Computed values

HSE06 on r²SCAN geometries predicts that an O atom (bonded to 2 Ga and 1 Zn; to 1 In, 2 Ga and 1 Zn without the defect; 2.62 Å from the defect) at an O vacancy (charge 0; the missing O was bonded to 2 Ga and 1 Zn; nearest metals Ga at 2.3 Å, Zn at 2.7 Å, Ga at 3.1 Å, Ga at 3.2 Å and Zn at 3.5 Å) in amorphous InGaZnO4 (remark: such values missed their lab check; a learned potential made the glass; includes a lasting rearrangement of the glass) has a ¹⁷O quadrupolar coupling constant C_Q of 5.45 MHz. transition-state theory on rev-vdW-DF2//r²SCAN+rVV10 predicts that the reaction O-H* + SiMe3Cl → O-SiMe3* + HCl (first ligand exchange) on hydroxylated α-Al2O3(0001), with 15.3 bridging OH per nm² (1.37 nm² cell) (remark: r2SCAN+rVV10 missed its lab check on barriers; a lower path may exist) has a common logarithm of the rate constant in s⁻¹ for the adsorbed reactant to cross the barrier at 100 °C of -9.6, a common logarithm of the rate constant in s⁻¹ for the adsorbed reactant to cross the barrier at 200 °C of -4.8, a common logarithm of the rate constant in s⁻¹ for the adsorbed reactant to cross the barrier at 300 °C of -1.7 and a common logarithm of the rate constant in s⁻¹ for the adsorbed reactant to cross the barrier at 400 °C of 0.5. rev-vdW-DF2//r²SCAN+rVV10 predicts that the reaction Hf* + Cl* + HI(g) → HfI* + HCl(g) at a top Hf atom (originally bonded to 4 O and 3 Cl) on Cl-terminated (-111) surface of monoclinic HfO2 with 9.2 Cl atoms per nm² (simulation cell with a 1.31 nm² cross-section parallel to the surface) (remark: not checked against measurements; includes the strain of a crowded layer; may include a rearrangement of the surface) has a ΔE_uptake of the ligand of -0.22 eV. r²SCAN with HSE06 band edges gives Mg_i in InAl7N8 (indium aluminum nitride) (space group #8) (ordered alloy phase, element-referenced magnesium chemical potential: -1.4 eV) (remark: a lower state may be missing; not checked against measurements) a defect formation energy of the +2 charge state for EF at the valence band edge of -0.66 eV and a midgap formation energy of 3.87 eV. DFT-r2SCAN gives the Vac_O-Vac_Be complex in wurtzite BeO (net charge -2 e) (remark: such values missed their lab check, which had only other elements) an initial-state Be 1s core-level shift (CLS) in binding energy vs. pristine bulk, mean over 3 atoms 1.9 Å from the defect centre of -1.16 eV, an initial-state Be 1s core-level shift (CLS) in binding energy vs. pristine bulk, mean over 6 atoms 2.8 Å from the defect centre of -1.58 eV, an initial-state Be 1s core-level shift (CLS) in binding energy vs. pristine bulk, mean over 3 atoms 3.3 Å from the defect centre of -1.55 eV and an initial-state chemical shift of the beryllium 1s binding energy for one atom 3.5 Å from the centre of the defect, referenced to the perfect lattice of -0.96 eV. rev-vdW-DF2 predicts that adsorbed cyclo[CCCHCHCH] on the Si-terminated CoSi2(111) surface has a nearest-neighbour C_ads–Si_surf distance of 1.87 Å, a nearest-neighbour C_ads–Co_surf distance of 2.05 Å, a longest C–C bond in the adsorbed species of 1.50 Å and an internal C-H bond length of the adsorbate of 1.09 Å. r²SCAN+rVV10 gives a top Zr atom (originally bonded to 6 F) carrying 2 PMe3 on β-phase ZrF4(-111) (simulation cell with a 1.80 nm² cross-section parallel to the surface) (remark: a state may be metastable) a Bader charge q of the zirconium atom of 2.71 e, a Q_Bader(ligands, total) of 0.44 e, a Zr atom outward displacement of 0.05 Å, a smallest bond length linking the zirconium atom to the surface of 1.98 Å and a number of bonds still linking the Zr atom to the surface of 5. rev-vdW-DF2 predicts that Pt in place of one Si atom 5.6 Å below the Si-terminated ZrSi2(021) surface (axes c < a < b) has a vertical offset of Pt above the highest atoms of the clean substrate of -5.57 Å, an off-site relaxation distance of platinum of 0.06 Å, a nearest-neighbor Pt–Si distance of 2.40 Å, a nearest-neighbor Pt–Zr distance of 2.79 Å, a partial charge on Pt from Bader analysis of -1.66 e and a maximum host-atom displacement of 0.16 Å. HSE06-D3(BJ)//r²SCAN+rVV10 with a CCSD(T) cluster correction predicts that the reaction O-MoCl4* + H2O + H2O → O-MoCl3(OH)* + HCl + H2O (co-reactant's ligand exchange; following O-H* + MoCl5 → O-MoCl4* + HCl; the grafted Mo is bonded to one O of the surface) on SiO2(101) surface (α-cristobalite) bearing 4.9 OH/nm² as single silanols (cell cross-section 1.63 nm² parallel to the surface) (remark: r2SCAN+rVV10 missed its lab check on barriers; the saddle may be that of another motion) has an activation barrier from an intermediate of 0.76 eV, a transition-state energy relative to the separated reactants of -0.69 eV, an activation energy of the reverse reaction starting from an intermediate of 0.47 eV and an energetic span δE, max(Ej − Ei) with state j after state i, desorption included of 1.54 eV. rev-vdW-DF2 predicts that a 5-atom W cluster on monolayer MoTe2 (lowest form found, unreacted with the surface) (remark: the same calculation in r2SCAN+rVV10 missed its lab check; rests on an intact structure that is metastable against reacting with the surface) has an E_frag (3 + 2 atoms, fragments adsorbed) of 6.03 eV. harmonic transition-state theory on rev-vdW-DF2 gives CCHCHCHC(C)CHC* + O* → CCHC(C)CHCHCC* + OH* on Ru(0001) (remark: this method missed its lab check on barriers) a log10(kf/s⁻¹) at 200 °C, per site at unit coverages of -6.1, a log10(kf/s⁻¹) at 300 °C, per site at unit coverages of -2.7, a log10(kf/s⁻¹) at 400 °C, per site at unit coverages of -0.2 and a base-10 logarithm of the per-site reverse rate constant in s⁻¹ at 300 °C and unit coverages of 5.1. DFT-r2SCAN predicts that a Zn atom (bonded to 3 O; 2.72 Å from the defect) at an O vacancy (charge +2; the missing O was bonded to 4 Zn; nearest metals Zn at 2.2 Å, Zn at 2.3 Å, Zn at 2.5 Å, Zn at 2.6 Å and Zn at 2.7 Å) in a-In–Ga–Zn–O with cation ratio In:Ga:Zn = 1:3:6 (remark: such values missed their lab check; a learned potential made the glass) has a QCC C_Q for Zn-67 of 50.3 MHz and a quadrupole asymmetry parameter η of 0.52.